DFT results

According to optB86b-vdW, Ga4Sb3As (space group P3m1) has a density of states within about 0.2 eV of the Fermi level of 0.038 states/eV per atom.

According to r2SCAN, SrCu2Si (space group P63/mmc) (on the lattice of CaCu2Si) has a density of states within about 0.2 eV of the Fermi level of 0.303 states/eV per atom.

At the rev-vdW-DF2 level, SrNiSi (space group P4/nmm) shows a density of states within about 0.2 eV of the Fermi level of 0.625 states/eV per atom.

At the HSE06 level, Pt2MgGa (space group P4/mmm) (on the lattice of Pt2AgGa) shows a density of states within about 0.2 eV of the Fermi level of 0.196 states/eV per atom and a mean Fermi velocity of 9.978 10⁵ m/s.